Calculations on orthorhombic Pt1 Ta1(110) (No. 51) (9.5 Å slab) with PBEsol yield a WF of 4.51 eV.
With PBEsol, we obtain for rhombohedral Cu2 Pd1 Y4 Zn1(112̄0) (No. 166) (4.9 Å slab) a WF of 3.17 eV.
With PBEsol, we obtain for the (11-20) surface of Sc2SbSe (P-6m2) (3.9 Å film) a WF of 4.31 eV.
With r2SCAN, we obtain for rhombohedral Au3 In3 Sn1(0001) (No. 148) (11.3 Å slab) a WF of 4.23 eV.
Calculations on orthorhombic In1 Ni8 Sn2(001) (No. 71) (5.5 Å slab) with HISS yield a WF of 4.80 eV.
With r2SCAN, we obtain for the (110) surface of MnFe3PtNi3 (P4mm) (3.7 Å film) a WF of 4.56 eV.
With rVV10, we obtain for an isolated sheet of monoclinic Se4 Te2 Zr3 (No. 12) (1-layer) a WF of 5.12 eV.
Calculations on hexagonal As1 Au1 Ca1(112̄0) (No. 187) (10.8 Å slab) with r2SCAN yield a WF of 3.84 eV.
Calculations on the (111) surface of VRh3 (Pm-3m) (8.7 Å film) with r2SCAN yield a WF of 5.04 eV.
Calculations on tetragonal Ag1 Ga1 Sc2(110) (No. 123) (9.3 Å slab) with SOGGA yield a WF of 3.75 eV.
With HSE06, we obtain for the (110) surface of Cr4Ga (I4/m) (9.0 Å film) a WF of 3.88 eV.
With HSE06, we obtain for a (100) film of HfTiC2 (about 10 Å thick ({110} on the underlying cubic axes)) a WF of 3.49 eV.
Calculations on hexagonal Al3 Co1 Ta2(101̄0) (No. 194) (8.8 Å slab) with r2SCAN yield a WF of 4.07 eV.
With r2SCAN, we obtain for the (11-20) surface of ZrNb3N4 (P-6m2) (7.5 Å film) a WF of 3.86 eV.
With HSE06, we obtain for a thin (100)-oriented layer of Mn1 Pd1 Si2 Y1 (t ≈ 8 Å, outermost Mn atoms replaced with Fe) (remark: doubtful) a WF of 4.05 eV.
With TASK, we obtain for a thin (101̄0)-oriented layer of Al3 Co1 Ni2 Zr3 (thickness: approx. 12 Å, indexing: ordered cell, substitution: Pt for outermost Ni) a WF of 3.44 eV.
With HSE06, we obtain for monoclinic Al3 Si2 Y2(100) (No. 12) (9.9 Å slab) a WF of 3.66 eV.
Calculations on cubic Ir3 Nb1(311) (No. 221) (3.5 Å slab) with PBEsol yield a WF of 4.69 eV.
With HSE06, we obtain for the (101) surface of RuIr5Ga4 (P4/mmm) (11.2 Å film) a WF of 4.48 eV.
With r2SCAN+rVV10, we obtain for cubic La6 Ni1 Sn2(111) (No. 225) (17.6 Å slab) a WF of 2.83 eV.
Calculations on trigonal Ga2 La1 Si2(101̄1) (No. 164) (13.0 Å slab) with rev-vdW-DF2 yield a WF of 3.93 eV.
Calculations on tetragonal Fe2 Ni1 Pt1(100) (No. 119) (3.7 Å slab) with HSEsol yield a WF of 4.22 eV.
Calculations on trigonal Co7 Ni2(101̄0) (No. 162) (11.0 Å slab) with PBEsol yield a WF of 4.60 eV.
With PBEsol, we obtain for AuCd-type NbPt(100) (6.9 Å slab) a WF of 4.84 eV.